First-principles data

When CsCd4As3 [P4/mmm] is calculated with DFT (r2SCAN), the formation energy is -0.4 eV/atom.

When Y2CoNiSe6 [R-3] is calculated with TM, the formation energy is -1.0 eV/atom.

We ran MS2 on CsRb2P [Fm-3m] and found that its formation energy is -0.2 eV/atom.

When LaMo2Si2C [P4/mmm] is calculated with rVV10, the formation energy is -0.4 eV/atom.

When PtCu2Al [F-43m] is calculated with vdW-DF-C09, the formation energy is -0.5 eV/atom.

We ran AM05 on Cu2AgZn [P4mm] and found that its formation energy is 0.0 eV/atom.

We ran rVV10 on ordered Zr0.25Ti0.75Te2 [R-3m] and found that its formation energy is -0.7 eV/atom.

We ran SOGGA on LiSrSb [P4/nmm] and found that its formation energy is -0.9 eV/atom.

When ordered In0.5Ga0.5P0.5Sb0.5 [Cc] is calculated with DFT (r2SCAN), the formation energy is -0.3 eV/atom.

We ran mBEEF on Mg2Cd4TeSSe4 [C2/m] and found that its formation energy is -0.7 eV/atom.

When Zr2RuN3 [P-3m1] is calculated with LAK (remark: doubtful: it includes the strain energy of another functional's geometry), the formation energy is -1.1 eV/atom.

We ran hybrid DFT (HSE06) on PdGaIn4 [P4/mmm] (remark: doubtful: it includes the strain energy of another functional's geometry) and found that its formation energy is -0.3 eV/atom.

When IrRhIn2 [Pmmm] is calculated with PET-MAD-S 1.6 (machine-learned potential) (remark: doubtful: it relaxed to a cell whose proportions differ from the given one's by over 8%), the formation energy is -0.3 eV/atom.

When Ti6NbMoGe4 [C2/m] is calculated with DFT (PBEsol), the formation energy is -0.6 eV/atom.

We ran SevenNet-0 (machine-learned potential) on NbTiN2 [Pmc21] and found that its formation energy is -1.3 eV/atom.

We ran PET-OMat-S (machine-learned potential) on LaAu2ZnGe [I-4m2] and found that its formation energy is -0.6 eV/atom.